Simulation summary

Q: What does ωB97M-V/SMD//B3LYP-D4 give for the aqueous cleavage of the Si-C bond of SiF3-CH2SiH3 (a cluster model of SiC or SiCO) by water (helped by NH3) (3 additional explicit water molecules, 1 M etchant, associative mechanism) (remark: this method missed its lab check)?
A: The electronic energy of the pre-reaction complex with respect to the separated reactants is -25.2 kJ mol⁻¹, the electronic energy of the first transition structure (Si–O formation accompanied by H transfer) measured from the reactants at infinite separation is -23.4 kJ mol⁻¹, the Eel(adduct intermediate) − Eel(separated reactants) is -92.8 kJ mol⁻¹, the electronic energy of the second transition state relative to the separated reactants (Si-O forms, Si-C breaks and H transfer) is 55.0 kJ/mol and the relative electronic energy of the product complex (separated reactants set to zero) is -181.8 kJ mol⁻¹.

Task: estimate the ωB97M-V/SMD//B3LYP-D4 result for the aqueous cleavage of the Si-Si bond of Si(OH)2-Si on an edge of a ten-atom cage cut from silicon and capped with H, as on a (100) face (a cluster model of silicon) by acid hydrolysis with H3O⁺ (adduct-free direct pathway, 1 M etchant, 3 added explicit waters) (remark: this method missed its lab check; probably too high, as the hydronium must stay beside the bond).
Answer: electronic energy of the pre-reaction complex with respect to the separated reactants -41.9 kJ mol⁻¹, electronic energy of the first transition state relative to the separated reactants (Si-O forms, Si-Si breaks and H transfer) 45.4 kJ/mol, ΔE_elec of the intermediate (bond ruptured, new substituent on the central atom) relative to infinitely separated reactants 39.9 kJ mol⁻¹, electronic energy of TS2 (2 H transfers) relative to the separated reactants 48.5 kJ mol⁻¹ and relative electronic energy of the product complex (separated reactants set to zero) -114.5 kJ mol⁻¹

Q: What does ωB97M-V/SMD//B3LYP-D4 give for HF-mediated Al–N bond scission in the AlN model cluster Al(OH)F(H2O)-NHAl(OH)2(H2O) in water (1 M etchant, 3 more waters treated explicitly, bond from the metal to the incoming group forms first) (remark: this method missed its lab check; includes the metal's uptake of water; the metal may hold too few waters; forms with a further bridge, which can be much lower, were left out)?
A: The electronic energy of the pre-reaction complex with respect to the separated reactants is -111.3 kJ mol⁻¹, the TS1 electronic energy relative to the free reactants (Al-F bond forms) is -72.9 kJ mol⁻¹, the electronic energy change from separated reactants to the intermediate in which the metal has gained a ligand other than water and the bond is still intact is -134.0 kJ mol⁻¹, the electronic energy of the second saddle point (Al-N breaking) relative to the separated-reactant asymptote is -68.9 kJ mol⁻¹ and the relative electronic energy of the product complex (separated reactants set to zero) is -172.1 kJ mol⁻¹.

Q: What does ωB97M-V/SMD//B3LYP-D4 give for acid hydrolysis of the Sn–N bond by aqueous H3O⁺ in the SnF3-NHSn(OH)3 cluster model of an oxidized tin nitride surface (hydrolysis reaction, 3 additional explicit waters, etchant concentration 1 mol/L) (remark: this method missed its lab check; includes the metal's uptake of water; the metal may hold too few waters; forms with a further bridge, which can be much lower, were left out)?
A: The electronic energy of the pre-reaction complex with respect to the separated reactants is -266.3 kJ mol⁻¹, the electronic energy of the transition state relative to the separated reactants (Sn-N breaks and H transfer) is -175.4 kJ/mol and the relative electronic energy of the product complex (separated reactants set to zero) is -275.5 kJ mol⁻¹.

Task: estimate the ωB97M-V/SMD//B3LYP-D4 result for OH⁻-induced cleavage of the Si-C bond of SiF3-C2H5 in water (cluster model of an as-deposited or plasma-treated low-k film) (3 additional explicit water molecules, 1 M etchant, associative mechanism) (remark: this method missed its lab check).
Answer: electronic energy of the pre-reaction complex with respect to the separated reactants -20.7 kJ mol⁻¹, electronic energy of the first transition structure (Si–O formation accompanied by H transfer) measured from the reactants at infinite separation -17.9 kJ mol⁻¹, Eel(adduct intermediate) − Eel(separated reactants) -119.5 kJ mol⁻¹, electronic energy of the second transition state relative to the separated reactants (Si-O forms, Si-C breaks and H transfer) 22.9 kJ/mol and relative electronic energy of the product complex (separated reactants set to zero) -226.6 kJ mol⁻¹

Q: What does ωB97M-V/SMD//B3LYP-D4 give for NH3-facilitated water attack on cluster-modeled SiGe (Si(GeH3)2(OH)-GeH3) with Si-Ge bond rupture in an aqueous medium (adduct-free direct pathway, 1 M etchant, 3 added explicit waters) (remark: this method missed its lab check)?
A: The electronic energy of the pre-reaction complex with respect to the separated reactants is -46.6 kJ mol⁻¹, the electronic energy of the first transition state relative to the separated reactants (Si-O forms, Si-Ge breaks and H transfer) is 2.2 kJ/mol, the ΔE_elec of the intermediate (bond ruptured, new substituent on the central atom) relative to infinitely separated reactants is -46.7 kJ mol⁻¹, the ΔE_elec of the H-transfer transition state TS2 vs. separated reactants is -23.6 kJ mol⁻¹ and the relative electronic energy of the product complex (separated reactants set to zero) is -108.8 kJ mol⁻¹.

Q: What does ωB97M-V/SMD//B3LYP-D4 give for the aqueous oxidation of the Si-H bond of SiH2(GeH3)-H (a cluster model of SiGe) by H2O2 with NH3 (3 further explicit waters, etchant at 1 mol/L, its parts already together, multistep oxidation) (remark: this method missed its lab check)?
A: The electronic energy of the pre-reaction complex with respect to the separated reactants is -22.6 kJ mol⁻¹, the TS1 electronic energy relative to the free reactants (Si-O bond forms) is -0.2 kJ mol⁻¹, the Eel(adduct intermediate) − Eel(separated reactants) is -7.6 kJ mol⁻¹, the ΔE_TS2 vs. isolated reactants, H-O formation + Si-H scission + O-O scission is 58.2 kJ mol⁻¹ and the relative electronic energy of the product complex (separated reactants set to zero) is -448.8 kJ mol⁻¹.

Q: What does ωB97M-V/SMD//B3LYP-D4 give for the aqueous cleavage of the Si-O bond of Si(OH)2-O in the ring Si(OH)2O(SiH2O)3 (a cluster model of SiO2) by F⁻ with NH4⁺ (1 M pre-complexed etchant, +3 explicit H2O, associative route) (remark: this method missed its lab check)?
A: The electronic energy of the pre-reaction complex with respect to the separated reactants is -60.0 kJ mol⁻¹, the TS1 electronic energy relative to the free reactants (Si-F bond forms) is -38.9 kJ mol⁻¹, the Eel(adduct intermediate) − Eel(separated reactants) is -61.8 kJ mol⁻¹, the electronic energy of the second saddle point (Si-O breaking) relative to the separated-reactant asymptote is -19.7 kJ mol⁻¹ and the relative electronic energy of the product complex (separated reactants set to zero) is -43.4 kJ mol⁻¹.

Q: What does ωB97M-V/SMD//B3LYP-D4 give for the aqueous oxidation of the Ge-Ge bond of GeH2-Ge on an edge of a ten-atom cage cut from germanium and capped with H, as on a (100) face (a cluster model of germanium) by H2O2 (single-step oxidation in 1 M etchant, 3 extra water molecules treated explicitly) (remark: this method missed its lab check)?
A: The electronic energy of the pre-reaction complex with respect to the separated reactants is -30.3 kJ mol⁻¹ and the relative electronic energy of the product complex (separated reactants set to zero) is -369.6 kJ mol⁻¹.

Task: estimate the ωB97M-V/SMD//B3LYP-D4 result for Si-Ge bond breaking by HF(aq) plus H3O⁺(aq) in SiGe modeled as a SiH2(OH)-GeH3 cluster (1 M pre-complexed etchant, +3 explicit H2O, associative route) (remark: this method missed its lab check).
Answer: electronic energy of the pre-reaction complex with respect to the separated reactants -36.6 kJ mol⁻¹, electronic energy of the first transition structure (Si–F formation accompanied by H transfer) measured from the reactants at infinite separation -0.1 kJ mol⁻¹, Eel(adduct intermediate) − Eel(separated reactants) -6.3 kJ mol⁻¹, electronic energy of TS2 (Si–Ge bond cleavage and 2 H transfers) relative to separated reactants 26.7 kJ mol⁻¹ and relative electronic energy of the product complex (separated reactants set to zero) -141.8 kJ mol⁻¹

Task: estimate the ωB97M-V/SMD//B3LYP-D4 result for the aqueous cleavage of the Si-Si bond of SiH-Si at a corner of a ten-atom cage cut from silicon and capped with H, as on a (111) face (a cluster model of silicon) by water (helped by NH3) (adduct-free direct pathway, 1 M etchant, 3 added explicit waters) (remark: this method missed its lab check).
Answer: electronic energy of the pre-reaction complex with respect to the separated reactants -27.4 kJ mol⁻¹, electronic energy of the first transition state relative to the separated reactants (Si-O forms, Si-Si breaks and H transfer) 25.0 kJ/mol, ΔE_elec of the intermediate (bond ruptured, new substituent on the central atom) relative to infinitely separated reactants 1.1 kJ mol⁻¹, ΔE_elec of the H-transfer transition state TS2 vs. separated reactants 41.0 kJ mol⁻¹ and relative electronic energy of the product complex (separated reactants set to zero) -66.6 kJ mol⁻¹

Task: estimate the ωB97M-V/SMD//B3LYP-D4 result for the reaction of water with Ge(OH)3-OSiH3 (SiGe oxide cluster model) that breaks the Ge–O bond in aqueous solution (+4 explicit H2O, pure H2O, associative) (remark: this method missed its lab check).
Answer: electronic energy of the pre-reaction complex with respect to the separated reactants -55.1 kJ mol⁻¹, TS1 electronic energy relative to the free reactants (Ge-O bond forms) -36.3 kJ mol⁻¹, ΔEel (separated reactants → INT1 adduct) -47.3 kJ mol⁻¹, electronic energy of TS2 (2 H transfers) relative to the separated reactants -21.0 kJ mol⁻¹, relative electronic energy of the second intermediate (adduct, separated reactants set to zero) -27.2 kJ mol⁻¹ and relative electronic energy of TS3 (H transfer, separated reactants set to zero) -20.1 kJ mol⁻¹